DFT results

- cubic LiTl intermetallic (space group No. 227): DFT (r2SCAN) density ρ 8.05 g/cm^3, signed distance to the hull of all other phases (positive above) 64 meV atom⁻¹, E<sub>coh</sub> per atom 2.02 eV/atom, electronic density of states at the Fermi level N(E<sub>F</sub>) 0.19 per eV per atom
- PrP5 (space group P21/m): DFT (r2SCAN) density ρ 3.73 g/cm^3, signed distance to the hull of all other phases (positive above) -29 meV atom⁻¹
- tetragonal GaGe<sub>2</sub>Sb (space group No. 122): DFT (r2SCAN) density ρ 5.37 g/cm^3, signed distance to the hull of all other phases (positive above) 111 meV atom⁻¹, E<sub>coh</sub> per atom 3.29 eV/atom, electronic density of states at the Fermi level N(E<sub>F</sub>) 0.00 per eV per atom
- rhombohedral Th<sub>3</sub>N<sub>4</sub> (thorium nitride) (space group No. 166): DFT (r2SCAN) density ρ 10.50 g/cm^3, signed distance to the hull of all other phases (positive above) -234 meV atom⁻¹, E<sub>coh</sub> per atom 7.12 eV/atom [measured: density = 10400 kg/m³ (hexagonal)]
- tetragonal YCu<sub>4</sub>Si<sub>2</sub> (yttrium copper silicide) (space group No. 136): DFT (r2SCAN) density ρ 6.60 g/cm^3, signed distance to the hull of all other phases (positive above) 55 meV atom⁻¹, E<sub>coh</sub> per atom 4.54 eV/atom, electronic density of states at the Fermi level N(E<sub>F</sub>) 0.32 per eV per atom
- triclinic Ca<sub>8</sub>Fe<sub>5</sub>Al<sub>3</sub>O<sub>20</sub> (calcium iron aluminum oxide) (space group No. 1): r²SCAN+U density ρ 3.89 g/cm^3, signed distance to the hull of all other phases (positive above) 13 meV atom⁻¹
- Ag7Sn (space group P-6m2): DFT (PBEsol) density ρ 10.46 g/cm^3, signed distance to the hull of all other phases (positive above) 0 meV atom⁻¹, electronic density of states at the Fermi level N(E<sub>F</sub>) 0.26 per eV per atom
- tetragonal Hg<sub>2</sub>CdTe<sub>2</sub>S (space group No. 119): r²SCAN+rVV10 density ρ 7.05 g/cm^3, signed distance to the hull of all other phases (positive above) 105 meV atom⁻¹, E<sub>coh</sub> per atom 2.08 eV/atom
- hexagonal SbCl<sub>5</sub> (space group No. 194): rev-vdW-DF2 density ρ 2.65 g/cm^3, signed distance to the hull of all other phases (positive above) 29 meV atom⁻¹
- tetragonal Ti<sub>3</sub>Sn<sub>2</sub>O<sub>10</sub> (titanium tin oxide) (space group No. 113): DFT (r2SCAN) density ρ 5.40 g/cm^3, signed distance to the hull of all other phases (positive above) 26 meV atom⁻¹, E<sub>coh</sub> per atom 5.98 eV/atom
- orthorhombic Hf<sub>3</sub>Pd<sub>4</sub>Ge<sub>4</sub> (hafnium palladium germanide) (space group No. 71): DFT (r2SCAN) density ρ 11.27 g/cm^3, signed distance to the hull of all other phases (positive above) 87 meV atom⁻¹, E<sub>coh</sub> per atom 5.33 eV/atom, electronic density of states at the Fermi level N(E<sub>F</sub>) 0.24 per eV per atom
- orthorhombic BaHg<sub>2</sub>O<sub>3</sub> (barium mercury oxide) (space group No. 71): DFT (r2SCAN) density ρ 9.61 g/cm^3, signed distance to the hull of all other phases (positive above) 175 meV atom⁻¹, E<sub>coh</sub> per atom 3.06 eV/atom, electronic density of states at the Fermi level N(E<sub>F</sub>) 0.18 per eV per atom